Relaxed structures from a DFT study of the ligand transfer F* + CCl4 → Cl* + CFCl3, which hands Cl to a top Sc atom (originally bonded to 5 F) on ScF3(100) at its fivefold site

They can include metastable forms and reference structures, such as a clean host or a free molecule. Learned potentials proposed many of the starting structures, and made any amorphous part.

A slab (CCl4F90Sc30), relaxed in r2SCAN+rVV10 with the first 35 atoms held:
125
Lattice="12.7155 0 0 0 12.7155 0 0 0 27.5" pbc="T T F"
F 8.837 1.39 6.002
F 1.21 3.934 6.002
F 6.298 6.477 6
F 11.379 9.02 6.001
F 3.749 11.561 6.002
Sc 8.912 1.263 7.825
Sc 1.282 3.806 7.824
Sc 6.368 6.349 7.822
Sc 11.455 8.892 7.823
Sc 3.825 11.435 7.824
F 10.866 0.598 7.906
F 0.639 1.844 7.917
F 3.237 3.141 7.907
F 5.725 4.387 7.915
F 8.323 5.684 7.906
F 10.812 6.931 7.918
F 0.694 8.227 7.902
F 3.183 9.474 7.919
F 5.78 10.771 7.904
F 8.268 12.017 7.918
F 4.487 0.663 8.087
F 6.963 1.904 8.101
F 9.573 3.205 8.089
F 12.049 4.447 8.099
F 1.943 5.748 8.091
F 4.419 6.989 8.096
F 7.029 8.292 8.088
F 9.506 9.533 8.1
F 12.117 10.835 8.087
F 1.877 12.076 8.102
Sc 0.005 0.001 8.293
Sc 5.091 2.544 8.293
Sc 10.177 5.087 8.293
Sc 2.548 7.63 8.292
Sc 7.634 10.173 8.293
F 8.985 1.154 9.998
F 1.357 3.687 9.971
F 6.434 6.22 9.968
F 11.528 8.782 9.968
F 3.904 11.31 9.971
F 12.622 0.146 10.206
F 5.001 2.694 10.207
F 10.082 5.219 10.206
F 2.467 7.776 10.207
F 7.547 10.321 10.206
Sc 1.28 3.806 11.923
Sc 6.367 6.345 11.919
Sc 11.453 8.891 11.92
Sc 3.823 11.434 11.923
F 1.897 12.037 11.94
F 4.426 0.644 11.983
Sc 8.908 1.258 11.967
F 6.979 1.868 11.971
F 9.52 3.186 12.029
F 12.068 4.411 11.957
F 1.888 5.731 11.989
F 4.439 6.953 11.974
F 6.971 8.27 11.961
F 9.526 9.495 11.975
F 12.058 10.816 12
F 0.682 1.895 12.198
F 3.187 3.205 12.233
F 5.762 4.438 12.214
F 8.275 5.746 12.221
F 10.853 6.981 12.175
F 0.648 8.291 12.217
F 3.223 9.524 12.216
F 5.729 10.832 12.23
F 8.307 12.056 12.217
F 10.824 0.657 12.255
Sc 5.096 2.531 12.266
Sc 10.183 5.076 12.266
Sc 2.553 7.619 12.268
Sc 7.636 10.156 12.266
Sc 0.013 12.705 12.261
F 8.774 1.406 14.021
F 1.148 3.972 13.982
F 6.274 6.525 13.979
F 11.355 9.021 13.984
F 3.709 11.612 13.988
F 5.175 2.386 14.219
F 10.283 5.006 14.22
F 2.621 7.484 14.223
F 7.684 9.976 14.216
F 0.174 12.561 14.208
F 10.802 0.595 15.917
Sc 1.274 3.814 15.892
Sc 6.362 6.357 15.888
Sc 11.448 8.893 15.897
Sc 3.811 11.444 15.898
Sc 8.908 1.253 15.966
F 3.145 3.159 15.989
F 8.264 12.077 16.008
F 0.676 1.931 16.115
F 5.761 4.473 16.083
F 8.231 5.71 16.078
F 10.84 7.02 16.131
F 0.602 8.239 16.085
F 3.197 9.562 16.081
F 5.672 10.782 16.106
F 9.561 3.125 16.202
F 4.467 0.559 16.315
F 7.043 1.879 16.331
F 12.145 4.418 16.32
F 1.926 5.645 16.3
F 4.51 6.954 16.296
F 7 8.188 16.306
F 9.6 9.505 16.29
F 12.108 10.73 16.26
Sc 0.009 12.7 16.33
Sc 5.091 2.533 16.351
Sc 10.183 5.07 16.36
Sc 2.553 7.614 16.366
Sc 7.637 10.155 16.353
F 1.973 12.047 16.362
F 12.482 0.134 18.145
F 4.863 2.754 18.158
F 10.058 5.197 18.186
F 2.481 7.776 18.188
F 7.583 10.298 18.18
Cl 9.553 0.848 18.633
Cl 6.758 0.471 19.376
Cl 7.923 3.131 19.389
C 8.181 1.43 19.713
Cl 8.716 1.187 21.368

A slab (CCl4F90Sc30), relaxed in r2SCAN+rVV10 with the first 35 atoms held:
125
Lattice="12.7155 0 0 0 12.7155 0 0 0 27.5" pbc="T T F"
F 8.837 1.39 6.002
F 1.21 3.934 6.002
F 6.298 6.477 6
F 11.379 9.02 6.001
F 3.749 11.561 6.002
Sc 8.912 1.263 7.825
Sc 1.282 3.806 7.824
Sc 6.368 6.349 7.822
Sc 11.455 8.892 7.823
Sc 3.825 11.435 7.824
F 10.866 0.598 7.906
F 0.639 1.844 7.917
F 3.237 3.141 7.907
F 5.725 4.387 7.915
F 8.323 5.684 7.906
F 10.812 6.931 7.918
F 0.694 8.227 7.902
F 3.183 9.474 7.919
F 5.78 10.771 7.904
F 8.268 12.017 7.918
F 4.487 0.663 8.087
F 6.963 1.904 8.101
F 9.573 3.205 8.089
F 12.049 4.447 8.099
F 1.943 5.748 8.091
F 4.419 6.989 8.096
F 7.029 8.292 8.088
F 9.506 9.533 8.1
F 12.117 10.835 8.087
F 1.877 12.076 8.102
Sc 0.005 0.001 8.293
Sc 5.091 2.544 8.293
Sc 10.177 5.087 8.293
Sc 2.548 7.63 8.292
Sc 7.634 10.173 8.293
F 8.982 1.144 10.003
F 1.361 3.683 9.97
F 6.432 6.218 9.97
F 11.527 8.77 9.967
F 3.909 11.311 9.969
F 12.619 0.156 10.205
F 4.999 2.692 10.207
F 10.083 5.236 10.205
F 2.468 7.773 10.207
F 7.546 10.334 10.205
Sc 1.28 3.804 11.921
F 12.07 4.416 11.944
Sc 6.367 6.345 11.922
F 6.972 8.269 11.948
Sc 11.452 8.891 11.919
Sc 3.823 11.432 11.92
F 1.898 12.04 11.929
F 4.429 0.642 11.991
Sc 8.909 1.259 11.972
F 6.979 1.867 11.97
F 9.523 3.186 12
F 1.893 5.728 11.985
F 4.44 6.954 11.983
F 9.526 9.498 11.96
F 12.063 10.815 11.978
F 0.678 1.895 12.203
F 3.186 3.201 12.24
F 5.76 4.438 12.213
F 8.275 5.743 12.224
F 10.849 6.983 12.202
F 0.645 8.285 12.216
F 3.22 9.523 12.208
F 5.729 10.829 12.234
F 8.305 12.059 12.245
F 10.822 0.652 12.261
Sc 5.097 2.53 12.265
Sc 10.184 5.073 12.26
Sc 2.551 7.617 12.268
Sc 7.636 10.154 12.262
Sc 0.013 12.703 12.26
F 8.783 1.457 14.029
F 1.134 3.984 13.977
F 6.28 6.524 13.985
F 11.358 9.063 13.979
F 3.692 11.6 13.981
F 5.199 2.396 14.218
F 10.279 4.952 14.214
F 2.61 7.488 14.224
F 7.696 9.925 14.205
F 0.171 12.551 14.205
F 10.799 0.587 15.925
F 3.148 3.159 15.95
Sc 1.275 3.813 15.884
Sc 6.365 6.356 15.897
Sc 11.445 8.898 15.889
Sc 3.812 11.438 15.89
F 8.268 12.067 15.909
Sc 8.906 1.25 15.972
F 10.835 7.015 16.039
F 5.673 10.76 16.047
F 0.672 1.934 16.101
F 5.759 4.475 16.119
F 8.234 5.692 16.053
F 0.594 8.237 16.098
F 3.19 9.56 16.093
F 4.482 0.552 16.278
Sc 5.087 2.529 16.345
F 9.573 3.114 16.276
F 12.145 4.419 16.321
Sc 10.187 5.073 16.34
F 1.928 5.642 16.298
F 4.511 6.96 16.283
F 7.012 8.179 16.34
F 9.6 9.501 16.315
Sc 7.635 10.157 16.332
F 12.101 10.733 16.271
F 1.977 12.051 16.339
Sc 0.012 12.702 16.332
F 7.046 1.88 16.37
Sc 2.55 7.612 16.368
F 4.781 2.701 18.149
F 7.557 10.405 18.147
F 12.562 0.128 18.153
F 10.089 5.332 18.164
F 2.486 7.754 18.192
Cl 9.395 0.456 18.592
Cl 9.018 3.156 19.564
Cl 6.85 1.262 19.768
C 8.578 1.49 19.876
Cl 9.202 0.945 21.425

A slab (CCl4F90Sc30), relaxed in r2SCAN+rVV10 with the first 35 atoms held:
125
Lattice="12.7155 0 0 0 12.7155 0 0 0 27.5" pbc="T T F"
F 8.837 1.39 6.002
F 1.21 3.934 6.002
F 6.298 6.477 6
F 11.379 9.02 6.001
F 3.749 11.561 6.002
Sc 8.912 1.263 7.825
Sc 1.282 3.806 7.824
Sc 6.368 6.349 7.822
Sc 11.455 8.892 7.823
Sc 3.825 11.435 7.824
F 10.866 0.598 7.906
F 0.639 1.844 7.917
F 3.237 3.141 7.907
F 5.725 4.387 7.915
F 8.323 5.684 7.906
F 10.812 6.931 7.918
F 0.694 8.227 7.902
F 3.183 9.474 7.919
F 5.78 10.771 7.904
F 8.268 12.017 7.918
F 4.487 0.663 8.087
F 6.963 1.904 8.101
F 9.573 3.205 8.089
F 12.049 4.447 8.099
F 1.943 5.748 8.091
F 4.419 6.989 8.096
F 7.029 8.292 8.088
F 9.506 9.533 8.1
F 12.117 10.835 8.087
F 1.877 12.076 8.102
Sc 0.005 0.001 8.293
Sc 5.091 2.544 8.293
Sc 10.177 5.087 8.293
Sc 2.548 7.63 8.292
Sc 7.634 10.173 8.293
F 8.966 1.144 9.998
F 1.346 3.691 9.971
F 6.429 6.215 9.968
F 11.523 8.766 9.967
F 3.9 11.314 9.971
F 12.64 0.149 10.205
F 5.022 2.689 10.208
F 10.095 5.238 10.207
F 2.469 7.767 10.208
F 7.553 10.338 10.204
Sc 1.278 3.804 11.923
Sc 6.368 6.348 11.919
F 7.002 8.263 11.936
Sc 11.454 8.889 11.919
Sc 3.827 11.434 11.923
F 4.461 0.635 11.987
Sc 8.912 1.26 11.967
F 6.991 1.895 12.016
F 9.548 3.18 11.981
F 12.08 4.445 11.972
F 1.917 5.72 12.003
F 4.449 6.98 11.983
F 9.538 9.526 11.966
F 12.096 10.804 11.972
F 1.912 12.069 11.962
F 10.816 0.622 12.226
F 0.651 1.903 12.203
F 3.178 3.178 12.201
F 5.736 4.451 12.221
F 8.266 5.719 12.222
F 10.821 6.992 12.215
F 0.637 8.257 12.211
F 3.195 9.534 12.203
F 5.724 10.801 12.221
F 8.279 12.07 12.246
Sc 5.094 2.534 12.27
Sc 10.181 5.073 12.267
Sc 2.553 7.619 12.27
Sc 7.639 10.156 12.258
Sc 0.014 12.701 12.265
F 8.857 1.45 14.022
F 1.181 3.952 13.989
F 6.288 6.55 13.981
F 11.376 9.075 13.977
F 3.731 11.594 13.988
F 5.105 2.419 14.224
F 10.265 4.927 14.22
F 2.615 7.511 14.226
F 7.688 9.93 14.203
F 0.126 12.562 14.215
Sc 1.27 3.813 15.902
Sc 6.362 6.362 15.89
Sc 11.449 8.894 15.886
Sc 3.821 11.444 15.9
F 8.317 12.055 15.914
F 10.815 0.644 16.01
Sc 8.912 1.254 15.967
F 10.873 6.999 16.006
F 0.685 1.926 16.115
F 3.141 3.183 16.115
F 5.764 4.479 16.091
F 8.235 5.719 16.052
F 0.61 8.274 16.108
F 3.23 9.559 16.122
F 5.695 10.798 16.066
F 7.022 1.85 16.22
F 4.438 0.57 16.315
F 9.524 3.126 16.323
F 12.135 4.388 16.347
F 1.896 5.661 16.274
F 4.503 6.944 16.281
F 9.588 9.452 16.291
Sc 7.644 10.153 16.323
F 12.062 10.742 16.282
F 1.965 12.02 16.297
Sc 5.094 2.533 16.363
Sc 10.18 5.076 16.354
Sc 2.554 7.618 16.372
F 6.984 8.193 16.358
Sc 0.011 12.697 16.353
F 7.626 10.45 18.137
F 12.655 0.101 18.181
F 5.047 2.708 18.188
F 10.092 5.388 18.159
F 2.485 7.723 18.198
Cl 8.864 0.481 18.63
Cl 10.852 2.495 19.335
Cl 8.021 3.142 19.431
C 9.243 1.919 19.711
Cl 9.166 1.332 21.365

A slab (CCl4F90Sc30), relaxed in r2SCAN+rVV10 with the first 35 atoms held:
125
Lattice="12.7155 0 0 0 12.7155 0 0 0 27.5" pbc="T T F"
F 8.837 1.39 6.002
F 1.21 3.934 6.002
F 6.298 6.477 6
F 11.379 9.02 6.001
F 3.749 11.561 6.002
Sc 8.912 1.263 7.825
Sc 1.282 3.806 7.824
Sc 6.368 6.349 7.822
Sc 11.455 8.892 7.823
Sc 3.825 11.435 7.824
F 10.866 0.598 7.906
F 0.639 1.844 7.917
F 3.237 3.141 7.907
F 5.725 4.387 7.915
F 8.323 5.684 7.906
F 10.812 6.931 7.918
F 0.694 8.227 7.902
F 3.183 9.474 7.919
F 5.78 10.771 7.904
F 8.268 12.017 7.918
F 4.487 0.663 8.087
F 6.963 1.904 8.101
F 9.573 3.205 8.089
F 12.049 4.447 8.099
F 1.943 5.748 8.091
F 4.419 6.989 8.096
F 7.029 8.292 8.088
F 9.506 9.533 8.1
F 12.117 10.835 8.087
F 1.877 12.076 8.102
Sc 0.005 0.001 8.293
Sc 5.091 2.544 8.293
Sc 10.177 5.087 8.293
Sc 2.548 7.63 8.292
Sc 7.634 10.173 8.293
F 8.985 1.155 9.999
F 1.357 3.687 9.971
F 6.434 6.222 9.968
F 11.529 8.783 9.968
F 3.904 11.311 9.971
F 12.622 0.145 10.206
F 5.001 2.692 10.207
F 10.081 5.217 10.206
F 2.467 7.775 10.207
F 7.546 10.319 10.206
Sc 1.279 3.806 11.923
Sc 6.367 6.345 11.919
Sc 11.452 8.891 11.921
Sc 3.823 11.434 11.923
F 1.896 12.033 11.94
F 4.422 0.645 11.987
Sc 8.908 1.258 11.968
F 6.977 1.864 11.971
F 9.516 3.187 12.032
F 12.067 4.407 11.957
F 1.884 5.732 11.99
F 4.438 6.95 11.973
F 6.967 8.271 11.966
F 9.524 9.492 11.976
F 12.054 10.818 12.002
F 0.685 1.893 12.197
F 3.188 3.209 12.232
F 5.765 4.437 12.211
F 8.276 5.749 12.221
F 10.857 6.98 12.173
F 0.649 8.295 12.217
F 3.226 9.523 12.214
F 5.731 10.835 12.229
F 8.311 12.055 12.214
F 10.825 0.661 12.255
Sc 5.096 2.531 12.266
Sc 10.183 5.076 12.267
Sc 2.552 7.619 12.268
Sc 7.636 10.156 12.266
Sc 0.013 12.705 12.261
F 8.772 1.401 14.022
F 1.147 3.971 13.982
F 6.271 6.519 13.979
F 11.354 9.018 13.984
F 3.707 11.608 13.988
F 5.176 2.391 14.219
F 10.284 5.011 14.22
F 2.623 7.485 14.223
F 7.684 9.981 14.216
F 0.174 12.563 14.209
F 10.802 0.597 15.917
Sc 1.274 3.814 15.892
Sc 6.362 6.356 15.889
Sc 11.447 8.894 15.898
Sc 3.81 11.444 15.899
Sc 8.908 1.254 15.967
F 3.146 3.161 15.991
F 8.265 12.077 16.016
F 0.678 1.93 16.116
F 5.762 4.473 16.092
F 8.231 5.712 16.079
F 10.841 7.021 16.136
F 0.602 8.24 16.084
F 3.197 9.562 16.082
F 5.672 10.783 16.109
F 9.56 3.126 16.198
F 4.466 0.559 16.31
F 7.043 1.879 16.332
F 12.144 4.417 16.32
F 1.925 5.646 16.299
F 4.51 6.954 16.297
F 6.999 8.188 16.301
F 9.599 9.505 16.289
F 12.107 10.731 16.259
Sc 0.009 12.701 16.33
Sc 5.09 2.533 16.353
Sc 10.183 5.07 16.36
Sc 2.553 7.614 16.366
Sc 7.636 10.155 16.354
F 1.973 12.046 16.363
F 12.481 0.134 18.145
F 4.86 2.746 18.16
F 10.058 5.192 18.188
F 2.479 7.775 18.188
F 7.58 10.289 18.182
Cl 9.561 0.862 18.636
Cl 6.766 0.464 19.375
Cl 7.912 3.134 19.39
C 8.182 1.434 19.713
Cl 8.715 1.196 21.37

A slab (CCl4F90Sc30), relaxed in r2SCAN+rVV10 with the first 35 atoms held:
125
Lattice="12.7155 0 0 0 12.7155 0 0 0 27.5" pbc="T T F"
F 8.837 1.39 6.002
F 1.21 3.934 6.002
F 6.298 6.477 6
F 11.379 9.02 6.001
F 3.749 11.561 6.002
Sc 8.912 1.263 7.825
Sc 1.282 3.806 7.824
Sc 6.368 6.349 7.822
Sc 11.455 8.892 7.823
Sc 3.825 11.435 7.824
F 10.866 0.598 7.906
F 0.639 1.844 7.917
F 3.237 3.141 7.907
F 5.725 4.387 7.915
F 8.323 5.684 7.906
F 10.812 6.931 7.918
F 0.694 8.227 7.902
F 3.183 9.474 7.919
F 5.78 10.771 7.904
F 8.268 12.017 7.918
F 4.487 0.663 8.087
F 6.963 1.904 8.101
F 9.573 3.205 8.089
F 12.049 4.447 8.099
F 1.943 5.748 8.091
F 4.419 6.989 8.096
F 7.029 8.292 8.088
F 9.506 9.533 8.1
F 12.117 10.835 8.087
F 1.877 12.076 8.102
Sc 0.005 0.001 8.293
Sc 5.091 2.544 8.293
Sc 10.177 5.087 8.293
Sc 2.548 7.63 8.292
Sc 7.634 10.173 8.293
F 8.98 1.142 10.004
F 1.357 3.681 9.968
F 6.426 6.226 9.971
F 11.521 8.765 9.967
F 3.907 11.313 9.97
F 12.622 0.163 10.204
F 5 2.685 10.207
F 10.094 5.244 10.205
F 2.479 7.771 10.207
F 7.55 10.33 10.206
Sc 1.283 3.805 11.918
Sc 6.37 6.347 11.924
Sc 11.454 8.894 11.918
Sc 3.823 11.433 11.921
F 1.911 12.075 11.932
F 4.461 0.633 12
Sc 8.912 1.262 11.974
F 6.992 1.898 11.976
F 9.556 3.179 11.986
F 12.083 4.451 11.953
F 1.927 5.719 11.977
F 4.454 6.987 12.004
F 7.001 8.262 11.961
F 9.537 9.528 11.969
F 12.096 10.809 11.959
F 0.649 1.907 12.208
F 3.179 3.171 12.23
F 5.732 4.45 12.203
F 8.269 5.716 12.208
F 10.822 6.996 12.222
F 0.636 8.256 12.206
F 3.19 9.533 12.205
F 5.721 10.802 12.228
F 8.279 12.072 12.247
F 10.814 0.624 12.261
Sc 5.099 2.532 12.264
Sc 10.185 5.076 12.26
Sc 2.552 7.618 12.27
Sc 7.638 10.159 12.264
Sc 0.015 12.704 12.26
F 8.798 1.469 14.034
F 1.158 3.993 13.973
F 6.307 6.5 13.994
F 11.386 9.098 13.974
F 3.697 11.587 13.982
F 5.196 2.418 14.219
F 10.249 4.931 14.213
F 2.595 7.49 14.227
F 7.692 9.945 14.209
F 0.17 12.545 14.206
F 10.81 0.619 15.924
Sc 1.281 3.815 15.879
Sc 6.367 6.357 15.908
Sc 11.447 8.905 15.883
Sc 3.81 11.436 15.893
F 8.293 12.073 15.932
Sc 8.912 1.264 15.978
F 3.16 3.18 15.958
F 10.84 7.018 15.962
F 0.696 1.93 16.091
F 5.768 4.474 16.149
F 8.237 5.706 16.11
F 0.594 8.248 16.118
F 3.2 9.555 16.093
F 5.678 10.778 16.07
F 4.469 0.56 16.251
F 7.038 1.875 16.342
Sc 5.087 2.528 16.343
F 9.552 3.132 16.323
F 12.142 4.403 16.281
Sc 10.197 5.087 16.337
F 1.916 5.646 16.309
F 4.507 6.951 16.275
F 6.999 8.189 16.331
F 9.598 9.489 16.304
Sc 7.638 10.163 16.336
F 12.087 10.744 16.282
F 1.974 12.039 16.342
Sc 0.012 12.707 16.336
Sc 2.548 7.612 16.373
F 12.565 0.153 18.155
F 4.778 2.654 18.155
F 10.232 5.414 18.152
F 2.496 7.751 18.197
F 7.582 10.386 18.154
Cl 9.326 0.46 18.609
Cl 6.983 1.797 19.698
Cl 9.509 3.165 19.658
C 8.712 1.626 19.897
Cl 9.122 0.914 21.447

A slab (CCl4F90Sc30), relaxed in r2SCAN+rVV10 with the first 35 atoms held:
125
Lattice="12.7155 0 0 0 12.7155 0 0 0 27.5" pbc="T T F"
F 8.837 1.39 6.002
F 1.21 3.934 6.002
F 6.298 6.477 6
F 11.379 9.02 6.001
F 3.749 11.561 6.002
Sc 8.912 1.263 7.825
Sc 1.282 3.806 7.824
Sc 6.368 6.349 7.822
Sc 11.455 8.892 7.823
Sc 3.825 11.435 7.824
F 10.866 0.598 7.906
F 0.639 1.844 7.917
F 3.237 3.141 7.907
F 5.725 4.387 7.915
F 8.323 5.684 7.906
F 10.812 6.931 7.918
F 0.694 8.227 7.902
F 3.183 9.474 7.919
F 5.78 10.771 7.904
F 8.268 12.017 7.918
F 4.487 0.663 8.087
F 6.963 1.904 8.101
F 9.573 3.205 8.089
F 12.049 4.447 8.099
F 1.943 5.748 8.091
F 4.419 6.989 8.096
F 7.029 8.292 8.088
F 9.506 9.533 8.1
F 12.117 10.835 8.087
F 1.877 12.076 8.102
Sc 0.005 0.001 8.293
Sc 5.091 2.544 8.293
Sc 10.177 5.087 8.293
Sc 2.548 7.63 8.292
Sc 7.634 10.173 8.293
F 8.925 1.158 10.007
F 1.318 3.701 9.973
F 6.421 6.215 9.969
F 11.521 8.76 9.968
F 3.876 11.318 9.967
F 12.686 0.143 10.205
F 5.069 2.683 10.209
F 10.106 5.24 10.209
F 2.463 7.76 10.208
F 7.57 10.336 10.204
Sc 1.268 3.806 11.927
Sc 6.358 6.35 11.92
F 6.98 8.269 11.94
Sc 11.451 8.892 11.919
Sc 3.827 11.436 11.919
F 4.44 0.643 11.962
Sc 8.907 1.262 11.979
F 9.512 3.192 11.981
F 12.065 4.43 12.01
F 1.884 5.73 12.02
F 4.434 6.964 11.983
F 9.531 9.513 11.97
F 12.083 10.81 11.955
F 1.907 12.058 12.037
F 10.819 0.638 12.139
F 6.983 1.882 12.125
F 3.177 3.202 12.132
F 0.66 1.9 12.21
F 5.746 4.446 12.231
F 8.262 5.741 12.214
F 10.829 6.99 12.231
F 0.636 8.275 12.215
F 3.202 9.532 12.193
F 5.73 10.812 12.18
Sc 5.079 2.537 12.271
Sc 10.168 5.077 12.268
Sc 2.546 7.623 12.272
Sc 7.637 10.157 12.261
F 8.286 12.069 12.255
Sc 0.003 12.704 12.263
F 9.003 1.41 14.046
F 1.236 3.919 14.001
F 6.276 6.55 13.981
F 11.38 9.107 13.974
F 3.817 11.575 13.977
F 4.947 2.431 14.22
F 10.225 4.913 14.221
F 2.615 7.538 14.23
F 7.682 9.944 14.207
F 12.691 12.595 14.22
Sc 1.254 3.812 15.919
Sc 6.34 6.361 15.89
F 10.836 7.008 15.942
Sc 11.437 8.898 15.88
Sc 3.824 11.442 15.891
F 8.274 12.073 15.948
Sc 8.893 1.263 15.994
F 6.992 1.882 16.003
F 0.621 1.934 16.098
F 5.694 4.489 16.059
F 8.2 5.685 16.066
F 0.589 8.265 16.116
F 5.689 10.781 16.074
F 1.95 12.042 16.099
F 1.887 5.666 16.247
F 3.2 9.574 16.161
F 4.437 0.559 16.346
F 10.771 0.613 16.259
F 3.101 3.164 16.261
F 12.117 4.411 16.324
Sc 10.161 5.089 16.343
F 4.492 6.97 16.292
F 6.993 8.183 16.331
F 9.587 9.472 16.303
Sc 7.637 10.152 16.338
F 12.059 10.741 16.297
Sc 5.076 2.533 16.35
F 9.522 3.13 16.37
Sc 2.538 7.624 16.379
Sc 0.009 12.691 16.353
F 10.109 5.486 18.14
F 0.255 0.006 18.181
F 5.248 2.642 18.172
F 2.457 7.695 18.205
F 7.569 10.375 18.157
Cl 8.097 0.815 18.638
Cl 10.818 0.892 19.627
Cl 9.209 3.276 19.731
C 9.214 1.536 19.909
Cl 8.582 1.043 21.471
